Relaxed structures from a DFT study of Ga on In's site next to Mo on In's site in In2O3 (Ia-3)

They can include metastable forms and reference structures, such as a clean host or a free molecule. Learned potentials proposed many of the starting structures, and made any amorphous part.

A periodic cell (GaIn62MoO96, charge +3), relaxed in HSE06:
160
Lattice="-10.1395 0 10.1395 -10.1395 0 -10.1395 0 -10.1395 -10.1395" pbc="T T T"
O -8.865 -9.026 -16.783
O -11.671 -8.939 -16.318
In -10.135 -7.589 -15.544
In -7.642 -9.848 -15.198
O -13.639 -8.942 -14.061
O -9.007 -8.585 -14.029
O -11.248 -6.624 -14.007
O -6.221 -9.031 -13.788
In -12.67 -7.594 -12.668
In -7.603 -7.595 -12.696
In -10.478 -5.067 -12.673
O -11.315 -9.017 -11.7
O -8.942 -6.183 -11.705
O -3.961 -8.585 -11.362
O -6.186 -6.64 -11.358
O -11.254 -3.499 -11.353
O -8.561 -8.936 -11.273
O -14.073 -8.598 -11.244
O -11.713 -6.268 -11.241
In -10.145 -7.603 -10.474
In -12.619 -9.835 -10.191
In -2.532 -9.806 -10.147
In -7.607 -5.421 -10.139
In -12.681 -4.734 -10.144
In -5.072 -7.613 -9.81
In -15.235 -7.547 -9.836
In -10.143 -2.55 -9.808
O -16.719 -8.986 -8.991
O -6.639 -8.943 -9.017
O -13.661 -6.327 -8.997
O -3.515 -6.251 -9.025
O -8.558 -3.86 -9.014
O -14.094 -3.53 -8.96
O -11.684 -1.204 -9.034
O -11.355 -8.592 -8.914
O -1.101 -8.58 -8.933
O -9.049 -6.647 -8.941
O -3.867 -9.024 -8.585
O -16.424 -6.212 -8.569
O -6.281 -6.19 -8.581
O -11.334 -3.975 -8.579
O -8.884 -1.11 -8.574
O -14.173 -9.167 -8.46
In -17.804 -7.589 -7.675
In -7.618 -7.618 -7.599
In -2.531 -7.599 -7.609
In -14.885 -5.068 -7.6
In -9.81 -5.092 -7.604
In -4.753 -5.078 -7.617
In -12.671 -2.544 -7.605
In -10.478 0 -7.606
In -12.67 -7.605 -7.548
In -7.672 -2.55 -7.546
O -8.995 -9.028 -6.62
O -11.347 -6.219 -6.615
O -1.191 -6.173 -6.629
O -16.42 -3.952 -6.637
O -6.283 -3.917 -6.642
O -14.007 -1.124 -6.637
O -16.095 -8.839 -6.487
O -6.196 -8.576 -6.253
O -14.135 -6.682 -6.265
O -3.953 -6.615 -6.263
O -11.243 -1.561 -6.274
O -18.69 -6.277 -6.202
O -8.585 -6.268 -6.186
O -13.651 -3.903 -6.191
O -3.533 -3.834 -6.204
O -9.051 -3.52 -6.248
O -6.585 -1.146 -6.244
O -11.79 -9.03 -6.087
In -10.143 -7.616 -5.388
In -5.079 -2.565 -5.391
In -15.213 -2.534 -5.411
In -7.602 -9.803 -5.067
In -12.671 -5.412 -5.055
In -2.537 -5.406 -5.071
In -17.747 -4.721 -5.072
In -7.624 -4.741 -5.056
In -12.673 -0.334 -5.07
In -15.129 -7.625 -4.694
In -5.066 -7.608 -4.726
In -10.159 -2.541 -4.718
O -3.811 -1.47 -4.107
O -13.533 -9.011 -3.973
O -16.749 -6.295 -4.001
O -6.624 -6.254 -3.961
O -11.706 -3.876 -3.956
O -1.568 -3.856 -3.97
O -8.572 -1.22 -3.965
O -9.01 -8.573 -3.868
O -11.247 -6.632 -3.867
O -16.328 -3.509 -3.86
O -6.173 -3.484 -3.87
O -14.105 -1.561 -3.87
O -6.262 -9.033 -3.477
O -13.996 -6.212 -3.499
O -3.869 -6.186 -3.5
O -19.088 -3.953 -3.514
O -8.939 -3.951 -3.498
O -11.331 -1.107 -3.505
In -7.608 -7.582 -2.55
In -12.668 -2.54 -2.554
In -2.524 -2.531 -2.573
In -4.69 -0.01 -2.588
In -9.783 -10.116 -2.533
In -12.645 -7.614 -2.521
In -15.55 -5.083 -2.545
In -10.48 -5.062 -2.529
In -5.404 -5.06 -2.543
In -17.755 -2.547 -2.525
In -7.608 -2.537 -2.521
In -14.87 -0.002 -2.523
In -9.788 -0.003 -2.534
O -8.944 -6.174 -1.57
O -14.004 -3.97 -1.584
O -3.868 -3.936 -1.592
O -6.243 -1.092 -1.616
O -11.32 -9.027 -1.548
O -16.398 -1.124 -1.455
O -6.194 -6.613 -1.207
O -11.258 -3.492 -1.19
O -9.014 -1.553 -1.187
O -19.169 -1.549 -1.193
O -3.488 -1.198 -1.185
O -8.565 -8.906 -1.103
O -11.704 -6.26 -1.113
O -16.765 -3.862 -1.088
O -6.626 -3.864 -1.118
O -13.632 -1.202 -1.128
In -15.168 -2.559 -0.388
In -5.062 -2.523 -0.359
In -10.157 -7.589 -0.346
In -7.627 -5.381 -0.022
In -12.677 -4.732 -0.009
In -17.79 -0.297 -0.024
In -7.601 -0.333 -0.001
In -10.136 -2.531 0.342
O -8.582 -3.868 1.12
O -9.044 -6.616 1.177
O -14.139 -3.471 1.194
O -6.191 -1.56 1.172
O -11.737 -1.201 1.151
O -16.16 -1.315 1.373
O -11.348 -3.954 1.562
O -8.985 -1.107 1.584
In -9.804 -5.056 2.538
In -12.66 -2.574 2.533
In -7.612 -2.519 2.53
Mo -15.497 -0.009 2.506
In -5.408 0.001 2.533
In -10.537 -0.021 2.587
O -14.21 -1.003 3.246
O -9.064 -3.478 3.867
O -6.636 -1.194 3.949
O -11.47 -1.508 3.981
Ga -12.507 -0.268 5.252
In -10.16 -2.52 5.404
O -8.585 -1.199 6.194
O -11.35 -1.023 6.602

A periodic cell (GaIn62MoO96, charge +2, net moment 1 μB), relaxed in HSE06:
160
Lattice="-10.1395 0 10.1395 -10.1395 0 -10.1395 0 -10.1395 -10.1395" pbc="T T T"
O -8.957 -9.023 -16.779
O -11.722 -8.943 -16.339
In -10.142 -7.602 -15.557
In -7.626 -9.814 -15.24
O -13.648 -8.941 -14.086
O -8.968 -8.577 -14.022
O -11.248 -6.63 -14.02
O -6.158 -9.136 -13.607
In -14.875 -10.137 -12.675
Mo -4.767 -10.107 -12.651
In -12.675 -7.605 -12.673
In -7.61 -7.59 -12.664
In -10.489 -5.066 -12.676
O -11.315 -9.021 -11.708
O -8.945 -6.185 -11.701
O -4.289 -8.701 -11.609
O -8.545 -8.948 -11.26
O -14.092 -8.573 -11.326
O -6.171 -6.647 -11.331
O -11.71 -6.253 -11.259
O -11.245 -3.495 -11.319
In -10.141 -7.598 -10.481
Ga -2.42 -9.912 -10.061
In -12.677 -9.8 -10.141
In -7.604 -5.412 -10.134
In -12.663 -4.723 -10.129
In -15.216 -7.605 -9.796
In -5.091 -7.617 -9.8
In -10.127 -2.534 -9.791
O -3.521 -6.306 -9.061
O -11.739 -1.168 -9.081
O -16.785 -8.944 -9.02
O -6.612 -8.947 -9.013
O -1.149 -8.647 -8.968
O -13.649 -6.256 -9.027
O -8.573 -3.88 -9.024
O -3.789 -9.126 -8.861
O -11.257 -8.576 -8.95
O -9.019 -6.644 -8.941
O -14.084 -3.495 -8.943
O -14.017 -9.033 -8.555
O -16.409 -6.186 -8.574
O -6.263 -6.194 -8.573
O -11.33 -3.932 -8.568
O -8.956 -1.121 -8.576
In -2.528 -7.627 -7.651
In -10.483 -10.133 -7.606
In -17.749 -7.599 -7.604
In -12.668 -7.59 -7.619
In -7.597 -7.604 -7.588
In -14.871 -5.067 -7.604
In -9.795 -5.069 -7.604
In -4.73 -5.08 -7.601
In -12.675 -2.529 -7.602
In -7.607 -2.544 -7.616
In -10.485 -0.006 -7.602
O -1.203 -6.194 -6.651
O -14.008 -1.088 -6.661
O -8.935 -9.029 -6.627
O -11.331 -6.176 -6.634
O -16.408 -3.957 -6.638
O -6.27 -3.961 -6.634
O -6.149 -8.592 -6.287
O -3.943 -6.656 -6.295
O -14.085 -6.632 -6.263
O -9.022 -3.504 -6.263
O -11.258 -1.563 -6.277
O -11.702 -8.92 -6.188
O -16.337 -8.584 -6.228
O -18.712 -6.268 -6.177
O -8.57 -6.269 -6.181
O -13.649 -3.867 -6.184
O -3.521 -3.86 -6.151
O -6.645 -1.199 -6.198
In -10.126 -7.6 -5.416
In -15.215 -2.532 -5.416
In -5.105 -2.533 -5.418
In -7.605 -9.814 -5.069
In -12.668 -5.407 -5.073
In -2.531 -5.413 -5.072
In -17.744 -4.737 -5.067
In -7.604 -4.732 -5.073
In -12.676 -0.336 -5.066
In -15.19 -7.593 -4.741
In -5.07 -7.604 -4.732
In -10.141 -2.541 -4.732
O -6.632 -6.255 -3.95
O -11.701 -3.883 -3.95
O -13.655 -8.987 -3.911
O -9.06 -8.59 -3.852
O -11.251 -6.652 -3.87
O -16.761 -6.309 -3.946
O -1.599 -3.837 -3.933
O -16.328 -3.525 -3.878
O -6.158 -3.483 -3.871
O -14.092 -1.564 -3.886
O -8.553 -1.199 -3.943
O -4.148 -1.357 -3.666
O -6.283 -9.019 -3.508
O -14.002 -6.22 -3.486
O -3.872 -6.174 -3.506
O -19.091 -3.964 -3.507
O -8.936 -3.961 -3.506
O -11.318 -1.118 -3.509
In -12.641 -7.63 -2.553
In -7.625 -7.6 -2.536
In -15.541 -5.071 -2.532
In -10.481 -5.074 -2.533
In -5.397 -5.06 -2.531
In -7.606 -2.555 -2.544
In -17.75 -2.538 -2.537
In -12.673 -2.533 -2.537
In -2.49 -2.475 -2.46
In -9.782 -0.001 -2.536
O -8.962 -6.189 -1.551
O -14.007 -3.957 -1.562
O -3.861 -3.873 -1.574
O -16.415 -1.113 -1.565
O -6.114 -1.036 -1.627
O -11.52 -9.121 -1.428
O -6.193 -6.618 -1.196
O -11.243 -3.511 -1.194
O -19.175 -1.562 -1.2
O -8.956 -1.564 -1.184
O -8.644 -8.945 -1.109
O -11.731 -6.302 -1.119
O -16.772 -3.882 -1.118
O -6.613 -3.833 -1.118
O -13.646 -1.197 -1.12
O -3.461 -1.016 -1.083
In -10.173 -7.615 -0.311
In -15.21 -2.536 -0.341
In -5.03 -2.513 -0.324
In -7.608 -5.405 -0.004
In -12.678 -4.729 0
In -17.753 -0.338 -0.002
In -7.628 -0.327 0.037
In -10.14 -2.54 0.346
O -8.575 -3.875 1.111
O -6.206 -1.556 1.148
O -11.715 -1.2 1.127
O -9.042 -6.64 1.202
O -14.096 -3.517 1.212
O -16.318 -1.562 1.2
O -11.344 -3.96 1.567
O -8.956 -1.116 1.571
In -9.8 -5.072 2.537
In -7.611 -2.542 2.538
In -15.554 0.001 2.541
In -5.381 -0.008 2.492
In -12.675 -2.543 2.551
O -14.024 -1.118 3.61
O -9.032 -3.51 3.873
O -11.263 -1.554 3.884
O -6.629 -1.198 3.932
In -12.646 -0.297 5.055
In -10.145 -2.544 5.409
O -8.606 -1.198 6.189
O -11.387 -1.088 6.632
In -9.837 -0.002 7.631

A periodic cell (GaIn62MoO96, charge +1, net moment 2 μB), relaxed in HSE06:
160
Lattice="-10.1395 0 10.1395 -10.1395 0 -10.1395 0 -10.1395 -10.1395" pbc="T T T"
In -10.522 -10.092 -17.759
O -8.975 -9.022 -16.784
O -11.811 -8.881 -16.429
In -10.166 -7.618 -15.584
In -7.614 -9.797 -15.209
O -13.64 -8.946 -14.082
O -9.035 -8.574 -14.028
O -11.253 -6.638 -14.044
O -6.262 -9.02 -13.638
In -9.797 -10.138 -12.677
In -4.724 -10.125 -12.668
In -12.675 -7.601 -12.675
In -7.609 -7.601 -12.678
In -10.481 -5.068 -12.683
O -11.329 -9.017 -11.706
O -8.944 -6.184 -11.705
O -8.563 -8.944 -11.251
O -14.091 -8.572 -11.332
O -3.905 -8.587 -11.276
O -6.164 -6.642 -11.33
O -11.706 -6.249 -11.268
O -11.259 -3.487 -11.331
In -10.136 -7.602 -10.483
In -12.675 -9.796 -10.139
Mo -2.564 -9.777 -10.096
In -7.593 -5.416 -10.139
In -12.673 -4.713 -10.141
In -15.212 -7.605 -9.797
In -5.035 -7.578 -9.779
In -10.128 -2.531 -9.798
O -11.755 -1.088 -9.077
O -16.787 -8.947 -9.026
O -6.575 -8.944 -9.022
O -13.641 -6.252 -9.027
O -8.569 -3.879 -9.022
O -11.255 -8.568 -8.946
O -1.261 -8.498 -8.931
O -9.007 -6.638 -8.945
O -3.401 -6.352 -8.932
O -14.086 -3.489 -8.947
O -3.744 -9.069 -8.651
O -14.022 -9.024 -8.568
O -16.404 -6.187 -8.576
O -6.23 -6.19 -8.571
O -11.328 -3.901 -8.572
O -8.985 -1.109 -8.576
In -10.485 -10.138 -7.603
In -17.745 -7.601 -7.6
In -12.676 -7.601 -7.608
In -7.594 -7.606 -7.602
Ga -2.485 -7.561 -7.6
In -14.869 -5.068 -7.605
In -9.793 -5.064 -7.604
In -4.69 -5.113 -7.578
In -12.685 -2.524 -7.598
In -7.604 -2.538 -7.601
O -1.235 -6.262 -6.74
O -14.024 -1.105 -6.651
O -8.939 -9.022 -6.63
O -11.334 -6.174 -6.64
O -16.409 -3.957 -6.637
O -6.251 -3.97 -6.633
O -16.339 -8.576 -6.261
O -6.169 -8.582 -6.277
O -3.856 -6.759 -6.33
O -14.096 -6.635 -6.264
O -9.028 -3.497 -6.266
O -11.267 -1.529 -6.289
O -11.709 -8.941 -6.185
O -18.739 -6.264 -6.186
O -8.573 -6.266 -6.187
O -13.647 -3.869 -6.188
O -3.498 -3.909 -6.177
O -6.639 -1.196 -6.184
In -10.141 -7.604 -5.414
In -15.219 -2.534 -5.411
In -5.068 -2.545 -5.407
In -7.609 -9.803 -5.065
In -12.677 -5.411 -5.072
In -2.513 -5.449 -5.1
In -17.753 -4.729 -5.072
In -7.603 -4.728 -5.071
In -12.688 -0.314 -5.091
In -15.218 -7.599 -4.728
In -5.049 -7.618 -4.747
In -10.145 -2.523 -4.736
O -16.782 -6.263 -3.955
O -6.627 -6.274 -3.968
O -11.704 -3.874 -3.962
O -1.563 -3.879 -3.963
O -8.573 -1.195 -3.953
O -13.64 -8.941 -3.933
O -9.056 -8.585 -3.853
O -11.263 -6.65 -3.865
O -16.327 -3.506 -3.875
O -6.182 -3.503 -3.873
O -14.094 -1.56 -3.885
O -3.948 -1.562 -3.847
O -6.272 -9.024 -3.509
O -14.022 -6.184 -3.504
O -3.874 -6.18 -3.533
O -19.084 -3.952 -3.501
O -8.944 -3.953 -3.51
O -11.339 -1.104 -3.525
In -12.692 -7.589 -2.528
In -7.616 -7.604 -2.539
In -15.554 -5.065 -2.535
In -10.479 -5.065 -2.54
In -5.41 -5.071 -2.545
In -17.738 -2.534 -2.536
In -12.676 -2.536 -2.538
In -7.604 -2.537 -2.536
In -2.524 -2.529 -2.537
In -14.87 -0.003 -2.532
O -8.956 -6.191 -1.559
O -14.006 -3.97 -1.553
O -3.878 -3.912 -1.569
O -16.408 -1.111 -1.557
O -6.233 -1.122 -1.559
O -11.454 -9.113 -1.395
O -6.189 -6.64 -1.202
O -11.255 -3.513 -1.193
O -19.161 -1.568 -1.192
O -9.013 -1.562 -1.196
O -8.641 -8.943 -1.103
O -11.708 -6.278 -1.123
O -16.773 -3.876 -1.113
O -6.632 -3.881 -1.119
O -13.645 -1.201 -1.113
O -3.451 -1.098 -1.033
In -10.167 -7.585 -0.304
In -15.205 -2.546 -0.334
In -5.08 -2.537 -0.336
In -7.605 -5.415 -0.004
In -12.665 -4.751 0.022
In -17.753 -0.341 0.004
In -7.596 -0.338 0.002
In -10.139 -2.532 0.339
O -8.578 -3.88 1.112
O -11.71 -1.195 1.122
O -9.025 -6.646 1.2
O -14.093 -3.549 1.201
O -16.332 -1.571 1.198
O -6.188 -1.565 1.196
O -11.332 -3.949 1.569
O -8.944 -1.108 1.564
In -9.807 -5.079 2.527
In -12.676 -2.543 2.539
In -7.614 -2.538 2.537
In -15.557 -0.005 2.537
In -5.405 -0.004 2.527
O -14.021 -1.133 3.517
O -9.037 -3.511 3.872
O -11.263 -1.563 3.887
O -6.64 -1.195 3.953
In -12.676 -0.338 5.072
In -10.138 -2.534 5.414
O -8.581 -1.196 6.192
O -11.338 -1.092 6.655
In -9.808 -0.011 7.63

A periodic cell (GaIn62MoO96, charge +3), relaxed in DD-r2SCAN (23.2% exact exchange):
160
Lattice="-10.079 0 10.079 -10.079 0 -10.079 0 -10.079 -10.079" pbc="T T T"
O -8.811 -8.976 -16.682
O -11.603 -8.885 -16.216
In -10.077 -7.544 -15.449
In -7.598 -9.785 -15.104
O -13.558 -8.889 -13.978
O -8.959 -8.534 -13.941
O -11.18 -6.586 -13.92
O -6.188 -8.981 -13.699
In -12.595 -7.551 -12.59
In -7.558 -7.552 -12.618
In -10.417 -5.037 -12.595
O -11.252 -8.968 -11.628
O -8.888 -6.146 -11.634
O -3.942 -8.534 -11.296
O -6.147 -6.601 -11.29
O -11.186 -3.478 -11.285
O -8.512 -8.883 -11.201
O -13.992 -8.548 -11.179
O -11.644 -6.234 -11.17
In -10.086 -7.561 -10.408
In -12.547 -9.778 -10.123
In -2.519 -9.748 -10.084
In -7.564 -5.39 -10.078
In -12.607 -4.706 -10.083
In -15.139 -7.503 -9.774
In -5.043 -7.568 -9.749
In -10.085 -2.535 -9.748
O -6.601 -8.888 -8.964
O -3.495 -6.218 -8.972
O -8.508 -3.836 -8.963
O -11.616 -1.198 -8.981
O -16.612 -8.942 -8.931
O -11.282 -8.542 -8.858
O -1.093 -8.528 -8.876
O -8.998 -6.609 -8.883
O -13.576 -6.289 -8.946
O -14.014 -3.507 -8.902
O -3.843 -8.974 -8.532
O -16.325 -6.178 -8.515
O -6.247 -6.15 -8.526
O -11.27 -3.953 -8.525
O -8.83 -1.101 -8.52
O -14.08 -9.107 -8.404
In -7.573 -7.573 -7.552
In -2.517 -7.555 -7.561
In -17.693 -7.543 -7.618
In -9.753 -5.062 -7.556
In -14.796 -5.037 -7.553
In -4.725 -5.049 -7.568
In -12.597 -2.528 -7.558
In -10.415 0 -7.559
In -12.597 -7.563 -7.501
In -7.623 -2.538 -7.507
O -8.94 -8.978 -6.578
O -11.282 -6.18 -6.574
O -1.187 -6.135 -6.589
O -16.325 -3.933 -6.596
O -6.245 -3.891 -6.601
O -13.923 -1.114 -6.595
O -16.004 -8.772 -6.439
O -6.158 -8.525 -6.216
O -14.053 -6.64 -6.229
O -3.933 -6.579 -6.225
O -18.58 -6.241 -6.158
O -3.51 -3.813 -6.16
O -8.997 -3.497 -6.213
O -11.174 -1.553 -6.237
O -6.541 -1.131 -6.209
O -8.534 -6.233 -6.144
O -13.57 -3.876 -6.149
O -11.722 -8.974 -6.047
In -10.084 -7.571 -5.354
In -15.123 -2.52 -5.377
In -5.043 -2.548 -5.358
In -7.558 -9.745 -5.034
In -12.597 -5.38 -5.024
In -2.523 -5.375 -5.038
In -17.643 -4.693 -5.039
In -7.578 -4.711 -5.025
In -12.599 -0.333 -5.038
In -15.044 -7.581 -4.668
In -5.036 -7.564 -4.695
In -10.099 -2.527 -4.689
O -3.789 -1.458 -4.08
O -13.455 -8.955 -3.955
O -16.651 -6.261 -3.979
O -6.584 -6.217 -3.937
O -11.638 -3.852 -3.933
O -1.559 -3.832 -3.947
O -8.519 -1.216 -3.945
O -8.961 -8.521 -3.84
O -11.179 -6.594 -3.84
O -16.229 -3.489 -3.833
O -6.133 -3.459 -3.844
O -14.025 -1.553 -3.842
O -6.229 -8.982 -3.454
O -13.914 -6.174 -3.477
O -3.845 -6.148 -3.476
O -18.973 -3.931 -3.491
O -8.885 -3.931 -3.476
O -11.267 -1.099 -3.481
In -2.509 -2.514 -2.557
In -4.665 -0.01 -2.572
In -9.727 -10.056 -2.515
In -12.572 -7.569 -2.505
In -7.564 -7.536 -2.533
In -15.458 -5.053 -2.528
In -10.419 -5.032 -2.512
In -5.371 -5.03 -2.525
In -17.65 -2.531 -2.509
In -12.595 -2.525 -2.535
In -7.564 -2.523 -2.503
In -14.783 -0.003 -2.506
In -9.733 -0.004 -2.517
O -8.89 -6.135 -1.558
O -13.922 -3.949 -1.571
O -3.843 -3.914 -1.582
O -6.209 -1.084 -1.604
O -11.256 -8.975 -1.537
O -16.304 -1.115 -1.449
O -6.154 -6.577 -1.198
O -11.19 -3.471 -1.183
O -19.06 -1.541 -1.187
O -8.964 -1.546 -1.181
O -3.468 -1.192 -1.174
O -8.512 -8.85 -1.088
O -11.636 -6.224 -1.102
O -16.668 -3.837 -1.077
O -6.586 -3.84 -1.106
O -13.554 -1.198 -1.113
In -15.083 -2.544 -0.378
In -5.032 -2.507 -0.354
In -10.097 -7.544 -0.34
In -7.58 -5.35 -0.018
In -12.604 -4.704 -0.006
In -17.685 -0.301 -0.023
In -7.557 -0.332 0.001
In -10.077 -2.516 0.341
O -8.53 -3.844 1.112
O -11.667 -1.198 1.145
O -8.988 -6.58 1.176
O -14.057 -3.452 1.194
O -6.152 -1.551 1.17
O -16.067 -1.322 1.361
O -11.283 -3.934 1.555
O -8.929 -1.098 1.576
In -9.747 -5.027 2.524
In -12.586 -2.559 2.522
In -7.567 -2.505 2.517
Mo -15.413 -0.01 2.495
In -5.376 0.001 2.52
In -10.473 -0.022 2.574
O -14.119 -1.001 3.226
O -9.015 -3.455 3.843
O -6.598 -1.19 3.932
O -11.404 -1.497 3.961
Ga -12.434 -0.263 5.221
In -10.102 -2.503 5.374
O -8.535 -1.193 6.157
O -11.286 -1.011 6.565

A periodic cell (GaIn62MoO96, charge +2, net moment 1 μB), relaxed in DD-r2SCAN (23.2% exact exchange):
160
Lattice="-10.079 0 10.079 -10.079 0 -10.079 0 -10.079 -10.079" pbc="T T T"
O -8.901 -8.971 -16.681
O -11.651 -8.888 -16.24
In -10.082 -7.557 -15.464
In -7.581 -9.756 -15.149
O -13.565 -8.884 -14.005
O -8.918 -8.525 -13.937
O -11.177 -6.59 -13.934
O -6.128 -9.078 -13.526
In -14.785 -10.075 -12.599
Mo -4.738 -10.045 -12.575
In -12.598 -7.559 -12.597
In -7.564 -7.542 -12.591
In -10.425 -5.034 -12.6
O -11.249 -8.969 -11.638
O -8.889 -6.144 -11.632
O -4.258 -8.64 -11.534
O -14.01 -8.52 -11.261
O -6.132 -6.605 -11.268
O -11.176 -3.473 -11.254
O -8.492 -8.89 -11.191
O -11.639 -6.218 -11.189
In -10.079 -7.552 -10.418
In -12.6 -9.74 -10.08
In -7.557 -5.378 -10.074
In -12.587 -4.695 -10.069
Ga -2.405 -9.853 -10.001
In -15.124 -7.559 -9.738
In -5.057 -7.57 -9.744
In -10.066 -2.519 -9.733
O -16.684 -8.888 -8.968
O -6.571 -8.889 -8.965
O -3.498 -6.27 -9.009
O -13.567 -6.219 -8.977
O -8.519 -3.854 -8.973
O -11.67 -1.163 -9.031
O -1.14 -8.596 -8.914
O -11.186 -8.523 -8.894
O -8.966 -6.603 -8.886
O -14.001 -3.473 -8.887
O -3.764 -9.077 -8.808
O -13.93 -8.98 -8.503
O -6.226 -6.153 -8.523
O -16.312 -6.145 -8.522
O -11.263 -3.911 -8.517
O -8.9 -1.111 -8.524
In -15.459 -10.078 -7.554
In -10.419 -10.07 -7.561
In -17.643 -7.553 -7.559
In -2.514 -7.584 -7.605
In -12.59 -7.543 -7.574
In -14.783 -5.035 -7.559
In -9.735 -5.038 -7.558
In -4.701 -5.049 -7.555
In -12.597 -2.514 -7.556
In -7.559 -2.528 -7.57
In -10.421 -0.006 -7.558
In -7.55 -7.558 -7.544
O -8.879 -8.976 -6.588
O -1.198 -6.155 -6.613
O -11.264 -6.135 -6.594
O -16.311 -3.934 -6.599
O -6.232 -3.939 -6.594
O -13.919 -1.077 -6.621
O -6.108 -8.539 -6.252
O -3.922 -6.617 -6.259
O -16.236 -8.532 -6.194
O -14.003 -6.592 -6.229
O -8.969 -3.482 -6.227
O -11.185 -1.554 -6.241
O -6.603 -1.193 -6.156
O -11.632 -8.863 -6.148
O -18.6 -6.232 -6.138
O -8.516 -6.232 -6.142
O -13.566 -3.841 -6.144
O -3.498 -3.835 -6.112
In -10.065 -7.552 -5.382
In -15.123 -2.514 -5.383
In -5.07 -2.518 -5.382
In -7.559 -9.754 -5.038
In -12.593 -5.373 -5.042
In -2.515 -5.38 -5.043
In -17.638 -4.707 -5.038
In -7.557 -4.704 -5.041
In -12.599 -0.333 -5.035
In -5.039 -7.558 -4.703
In -15.1 -7.545 -4.715
In -10.079 -2.525 -4.704
O -13.575 -8.93 -3.891
O -16.661 -6.27 -3.928
O -6.592 -6.22 -3.928
O -11.63 -3.857 -3.929
O -1.59 -3.811 -3.913
O -16.227 -3.5 -3.853
O -14.01 -1.554 -3.86
O -8.5 -1.193 -3.921
O -9.009 -8.537 -3.826
O -11.183 -6.614 -3.844
O -6.118 -3.462 -3.843
O -4.122 -1.356 -3.649
O -6.246 -8.967 -3.486
O -13.917 -6.18 -3.464
O -3.845 -6.133 -3.485
O -18.975 -3.941 -3.486
O -8.88 -3.94 -3.484
O -11.251 -1.108 -3.487
In -12.568 -7.583 -2.533
In -7.578 -7.555 -2.519
In -15.448 -5.038 -2.518
In -10.417 -5.044 -2.518
In -5.364 -5.03 -2.514
In -17.644 -2.52 -2.523
In -12.597 -2.517 -2.521
In -7.56 -2.54 -2.526
In -9.723 0 -2.52
In -2.477 -2.462 -2.449
O -13.921 -3.936 -1.553
O -3.836 -3.851 -1.564
O -16.318 -1.102 -1.556
O -6.086 -1.029 -1.614
O -8.906 -6.149 -1.542
O -11.455 -9.072 -1.419
O -6.153 -6.58 -1.19
O -11.173 -3.489 -1.189
O -19.064 -1.552 -1.195
O -8.906 -1.553 -1.178
O -8.592 -8.889 -1.099
O -11.661 -6.266 -1.108
O -16.672 -3.854 -1.11
O -6.573 -3.808 -1.105
O -13.563 -1.191 -1.11
O -3.442 -1.011 -1.073
In -10.112 -7.569 -0.308
In -15.119 -2.519 -0.338
In -5 -2.499 -0.319
In -7.563 -5.372 -0.002
In -12.601 -4.7 0.001
In -17.646 -0.335 -0.002
In -7.581 -0.323 0.036
In -10.079 -2.523 0.344
O -8.523 -3.849 1.102
O -6.164 -1.545 1.146
O -11.644 -1.193 1.117
O -8.991 -6.6 1.198
O -14.014 -3.494 1.206
O -16.218 -1.552 1.195
O -11.278 -3.938 1.558
O -8.899 -1.105 1.563
In -9.742 -5.04 2.522
In -12.599 -2.525 2.534
In -7.564 -2.524 2.523
In -5.345 -0.005 2.477
O -13.938 -1.107 3.584
O -8.98 -3.486 3.848
O -11.192 -1.544 3.858
O -6.588 -1.19 3.912
In -12.57 -0.295 5.023
In -10.084 -2.527 5.376
O -8.555 -1.19 6.149
O -11.322 -1.077 6.592
In -9.782 0 7.587
